{"formula": "Sc4SSe5", "sg": "C2/m", "case": "P_Se center (site 1 of 3), substitution level 1/15", "xc": "BEEF-vdW", "remark": "doubtful: it includes the strain energy of another functional's geometry", "substitution energy E_sub [eV]": 1.67}
{"formula": "ferroelectric lithium niobate", "case": "Br_O center, substitution level 1/24", "xc": "DFT (LDA)", "remark": "doubtful: it includes the strain energy of another functional's geometry", "substitution energy E_sub [eV]": 4.80}
{"formula": "Ta5Si3 (pentatantalum trisilicide)", "sg": "Fmmm", "case": "In_Ta center (11-fold site), substitution level 1/20", "xc": "hybrid DFT (HSE06)", "substitution energy E_sub [eV]": 3.22}
{"formula": "TaZr2HfS8", "sg": "C2/m", "case": "Bi_S center (site 3 of 4), substitution level 1/16", "xc": "HSE06+D3(BJ)", "substitution energy E_sub [eV]": 3.46}
{"formula": "normal spinel magnesium aluminate", "case": "Mn_Al center, substitution level 1/16", "xc": "DFT (PBEsol)", "substitution energy E_sub [eV]": 4.09}
{"formula": "Mg2ScTi3S8", "sg": "R-3m", "case": "N substituting for S (next to 1 Mg and 3 Ti), 1 in 16", "xc": "SevenNet-l3i5 (machine-learned potential)", "substitution energy E_sub [eV]": 0.69}
{"formula": "chalcopyrite copper indium telluride", "case": "Hg_Cu center, substitution level 1/10", "xc": "DFT (LDA)", "remark": "doubtful: it includes the strain energy of another functional's geometry", "substitution energy E_sub [eV]": 0.30}
{"formula": "BaScO3", "sg": "Pm-3m", "case": "Bi substituting for Sc, 1 in 8", "xc": "PET-OMAD-S (machine-learned potential)", "substitution energy E_sub [eV]": 3.81}